Task: estimate the DFT-r2SCAN result for Ga₃Ta₂ in P-1.
Answer: DOS near EF (about ±0.2 eV) 0.379 states/eV per atom

Task: estimate the MACE-MPA-0 (machine-learned potential) result for CoCsS₂ in R3m (with the lattice vectors of CsIrS₂).
Answer: elastic constant C44 21.40 GPa, Poisson's ratio (Voigt–Reuss–Hill average) 0.212, longitudinal wave speed cL in a polycrystal 3.963 km/s, speed of sound (shear waves, polycrystal) 2.397 km/s and Debye temperature from elastic constants 276.0 K

Task: estimate the MACE-MPA-0 (machine-learned potential) result for In₃NiCo₂ in I4/mmm (I4/mmm-type order, 67% pairs of dissimilar atoms).
Answer: arithmetic mean of the Voigt and Reuss shear moduli 50.46 GPa, modulus of elasticity (Hill average) 133.3 GPa, maximum phonon frequency at Γ (simulation cell) 198.9 cm⁻¹, energy relative to the P4/mmm ordering 5.208 meV/atom, Poisson's ratio (Voigt–Reuss–Hill average) 0.321 and longitudinal wave speed cL in a polycrystal 4.516 km/s

Task: estimate the TASK result for CaF₂ in Fm-3m (uniaxially strained by -0.5% along [111]).
Answer: calculated lowest direct bandgap 10.47 eV
In the lab, unstrained CaF2 (fluorite, Fm-3m) shows a smallest direct gap of 11.7 eV (single crystal, Γ15-Γ1 interband transition, above exciton peak, reflection spectra).

Q: What does PET-MAD-S 1.6 (machine-learned potential) give for Zn₂HgMgTe₄ in Amm2?
A: The volume is 31.4 Å³ per atom.

Task: estimate the DFT-PBEsol result for Pt2PdTeSe5 in Cm.
Answer: arithmetic mean of the Voigt and Reuss shear moduli 36.19 GPa, modulus of elasticity (Hill average) 92.36 GPa, Poisson's ratio (Voigt–Reuss–Hill average) 0.276, longitudinal wave speed cL in a polycrystal 3.567 km/s, speed of sound (shear waves, polycrystal) 1.984 km/s and Debye temperature from elastic constants 240.6 K

Task: estimate the DFT-HSE06 result for AgCoLa₂ in R3m.
Answer: calculated band gap 0.00 eV

Task: estimate the HISS result for Sn₂TeO₅ in P-42₁c.
Answer: calculated band gap 2.40 eV